{"compound": "Rb₃Tl₂PuO₆ (rubidium thallium plutonium oxide)", "space_group": "C2/m", "method": "DFT (r2SCAN)", "hull distance [meV/atom]": 57, "E_coh per atom [eV/atom]": 4.01, "crystal density [g/cc]": 6.94, "DFT+SOC formation energy [eV/atom]": -1.809}
{"compound": "Au6Zn8Ga", "space_group": "R-3", "method": "DFT (r2SCAN)", "shear modulus [GPa]": 28.7, "modulus of elasticity in tension [GPa]": 79.2, "Poisson's ratio (μ)": 0.38, "crystal density [g/cc]": 11.4, "bulk modulus of elasticity [GPa]": 110, "A^U": 0.58}
{"compound": "intermetallic Ti₈V₂Ir", "space_group": "C2/m", "method": "DFT (r2SCAN)", "plasma energy ħω_p [eV]": 2.31, "root mean square (RMS) electron velocity on the Fermi surface [×10⁵ m/s]": 2.10, "product of resistivity and mean free path [×10⁻¹⁶ Ω m²]": 21.3, "ωp,min [eV]": 2.07, "largest principal plasma frequency [eV]": 2.55, "resistivity–mean free path product along the best axis [×10⁻¹⁶ Ω m²]": 17.6}
{"compound": "intermetallic V₃Mn₂Ru", "space_group": "P4/mmm", "method": "DFT (r2SCAN)", "worst-axis ρ0λ [×10⁻¹⁶ Ω m²]": 16.6, "transport spin polarisation [%]": 41}
{"compound": "NaBaPt2Pb4", "space_group": "Amm2", "method": "DFT (r2SCAN)", "EFG Vzz (Na) [×10²¹ V/m²]": -0.79, "EFG asymmetry parameter η at the Na site": 0.53, "unsigned quadrupole coupling constant (QCC) of Na [MHz]": 2.00, "maximum sodium nuclear quadrupole resonance (NQR) frequency [MHz]": 1.04, "EFG Vzz (Ba) [×10²¹ V/m²]": -9.80, "EFG asymmetry parameter η at the Ba site": 0.70}
{"compound": "intermetallic Fe₅Ir", "space_group": "P4/mmm", "method": "DFT (r2SCAN)", "iron 3d density of states at the Fermi energy per eV per iron atom": 0.42, "iridium 5d density of states at the Fermi energy per eV per iridium atom": 0.30}
{"compound": "diyttrium carbide (Y₂C)", "space_group": "P6₃/mmc", "method": "DFT (r2SCAN)", "real part ε1 of the complex permittivity for 633 nm light": 6.9, "imaginary part of the dielectric constant at a wavelength of 633 nm": 9.6}
{"compound": "NaCoF3", "space_group": "Cmcm", "method": "r²SCAN+U", "unsigned quadrupole coupling constant (QCC) of Co [MHz]": 94.8, "maximum cobalt nuclear quadrupole resonance (NQR) frequency [MHz]": 19.2}
{"compound": "MoTe2", "space_group": "P-6m2", "method": "r²SCAN+rVV10", "per-atom electron population of the occupied Mo(4d) states": 5.4, "DOS-weighted average of E − E_VBM over occupied Mo 4d states [eV]": -2.19, "per-atom electron population of the occupied Te(5s) states": 1.8, "DOS-weighted average of E − E_VBM over occupied Te 5s states [eV]": -11.22, "per-atom electron population of the occupied Te(5p) states": 4.1, "DOS-weighted average of E − E_VBM over occupied Te 5p states [eV]": -2.93}
{"compound": "CuAmOSe", "space_group": "P4/nmm", "method": "DFT (r2SCAN)", "average QTAIM atomic volume of Cu [Å^3]": 13.2, "average QTAIM atomic volume of Am [Å^3]": 18.6, "average QTAIM atomic volume of O [Å^3]": 12.0, "average QTAIM atomic volume of Se [Å^3]": 24.9}
{"compound": "Nd2Ti4O11", "space_group": "C2/c", "method": "DFT (r2SCAN)", "bulk modulus [GPa]": 153}
{"compound": "In2(HPO3)3", "space_group": "P63/m", "method": "DFT (r2SCAN)", "hull distance [meV/atom]": 0.0, "E_coh per atom [eV/atom]": 4.59, "crystal density [g/cc]": 3.37}
{"compound": "intermetallic Co₂GaAl", "space_group": "P4/mmm", "method": "DFT (r2SCAN)", "per-atom electron population of the occupied Co(3d) states": 8.0, "occupied Co 3d band center relative to the Fermi level [eV]": -2.10, "per-atom electron population of the occupied Ga(4s) states": 1.0, "occupied Ga 4s band center relative to the Fermi level [eV]": -8.06, "per-atom electron population of the occupied Ga(4p) states": 2.4, "occupied Ga 4p band center relative to the Fermi level [eV]": -4.69}
{"compound": "intermetallic FeCoIrZn", "space_group": "F4̄3m", "method": "DFT (r2SCAN)", "real part ε1 of the complex permittivity for 633 nm light": 8.3, "imaginary part of the dielectric constant at a wavelength of 633 nm": 37}
{"compound": "weberite-type Na₂MgGaF₇", "method": "DFT (r2SCAN)", "formation energy per atom [eV/atom]": -3.24}
{"compound": "La2Sc4Sn3O2", "space_group": "I4/mmm", "method": "DFT (r2SCAN)", "free-carrier plasma energy without interband screening [eV]": 1.78, "minimum unscreened ħω_p over polarizations [eV]": 1.12, "ħω of the lowest plasmon [eV]": 13.74, "percentage of solar radiation absorbed by an opaque slab [%]": 57, "T_vis of a 10 nm film [%]": 34, "hyperbolic window width [eV]": 0.00}
{"compound": "BiGaO₃ (bismuth gallium oxide)", "space_group": "R3c", "method": "DFT (r2SCAN)", "energy separation between the two highest valence bands [eV]": 0.00}
{"compound": "intermetallic NbRuIrPt", "space_group": "Pmmm", "method": "DFT (r2SCAN)", "per-atom electron population of the occupied Pt(5d) states": 8.7, "occupied Pt 5d band center relative to the Fermi level [eV]": -4.46}
{"compound": "intermetallic La₄ScMg", "space_group": "P4/mmm", "method": "DFT (r2SCAN)", "lanthanum 5d density of states at the Fermi energy per eV per lanthanum atom": 0.87, "lanthanum 4f density of states at the Fermi energy per eV per lanthanum atom": 0.095, "scandium 3d density of states at the Fermi energy per eV per scandium atom": 0.91}
{"compound": "La₅Y₃Sb₈ (lanthanum yttrium antimonide)", "space_group": "R3̄m", "method": "r²SCAN+rVV10", "formation energy per atom [eV/atom]": -1.47}
{"compound": "MgHg2Te3", "space_group": "Cc", "method": "r²SCAN+rVV10", "energy separation between the two highest valence bands [eV]": 0.00}
{"compound": "Pt₂Ge (platinum germanide)", "space_group": "I4/mmm", "method": "DFT (r2SCAN)", "elastic modulus c11 [GPa]": 265, "elastic modulus c12 [GPa]": 204, "elastic modulus c13 [GPa]": 161, "elastic modulus c33 [GPa]": 224, "elastic modulus c44 [GPa]": 52.7, "elastic modulus c66 [GPa]": 138}
{"compound": "CsCuAlF₆ (cesium copper aluminum fluoride)", "space_group": "Pnma", "method": "r²SCAN+U", "per-atom electron population of the occupied Cs(5p) states": 5.9, "DOS-weighted average of E − E_VBM over occupied Cs 5p states [eV]": -5.38, "per-atom electron population of the occupied Cu(3d) states": 9.1, "DOS-weighted average of E − E_VBM over occupied Cu 3d states [eV]": -2.79, "per-atom electron population of the occupied Al(3p) states": 0.5, "DOS-weighted average of E − E_VBM over occupied Al 3p states [eV]": -4.61}
{"compound": "intermetallic Sc₅Cu₄Zn", "space_group": "P4/mmm", "method": "DFT (r2SCAN)", "density of electronic states at εF [per eV per atom]": 0.64}
{"compound": "intermetallic Mg₃Ni₂Sn₂", "space_group": "R3̄m", "method": "DFT (r2SCAN)", "elastic modulus c11 [GPa]": 151, "elastic modulus c12 [GPa]": 92.6, "elastic modulus c13 [GPa]": 45.8, "elastic modulus c33 [GPa]": 83.1, "elastic modulus c44 [GPa]": 30.8, "elastic modulus c14 [GPa]": -9.3}
{"compound": "FeRh₁₂B₆ (iron rhodium boride)", "space_group": "Im3̄", "method": "DFT (r2SCAN)", "EFG Vzz (Fe) [×10²¹ V/m²]": 0.00, "EFG Vzz (Rh) [×10²¹ V/m²]": -2.83, "EFG asymmetry parameter η at the Rh site": 0.41, "EFG Vzz (B) [×10²¹ V/m²]": -0.39, "EFG asymmetry parameter η at the B site": 0.88, "unsigned quadrupole coupling constant (QCC) of B [MHz]": 0.382}
{"compound": "BiPtInO₆ (bismuth platinum indium oxide)", "space_group": "P4₂nm", "method": "hybrid DFT (HSE06)", "calculated smallest direct gap [eV]": 1.03, "calculated band-gap energy (incl. SOC) [eV]": 1.12, "calculated minimum vertical band gap in the presence of SOC [eV]": 1.16}
{"compound": "intermetallic V₄MoAl", "space_group": "P4/mmm", "method": "DFT (r2SCAN)", "real part ε1 of the complex permittivity for 633 nm light": -4.8, "imaginary part of the dielectric constant at a wavelength of 633 nm": 29}
{"compound": "Sr₂Rh₃AgSb₄ (strontium rhodium silver antimonide)", "space_group": "P4̄m2", "method": "DFT (r2SCAN)", "EFG Vzz (Sr) [×10²¹ V/m²]": -1.29, "EFG asymmetry parameter η at the Sr site": 0.68, "unsigned quadrupole coupling constant (QCC) of Sr [MHz]": 9.50, "maximum strontium nuclear quadrupole resonance (NQR) frequency [MHz]": 1.52, "EFG Vzz (Ag) [×10²¹ V/m²]": 1.62, "EFG asymmetry parameter η at the Ag site": 0.00}
{"compound": "platinum ditelluride (PtTe₂)", "space_group": "Cmcm", "method": "r²SCAN+rVV10", "platinum 5d density of states at the Fermi energy per eV per platinum atom": 0.22, "tellurium 5s density of states at the Fermi energy per eV per tellurium atom": 0.025, "tellurium 5p density of states at the Fermi energy per eV per tellurium atom": 0.32}
{"compound": "IrP3O9", "space_group": "Cc", "system": "193Ir Mössbauer spectrum", "method": "DFT (r2SCAN)", "Ir Mössbauer isomer shift with respect to iridium metal [mm/s]": -2.80}
{"compound": "K₄InI₅ (potassium indium iodide)", "space_group": "R3̄m", "method": "r²SCAN+rVV10", "volume [Å³ per atom]": 42.7}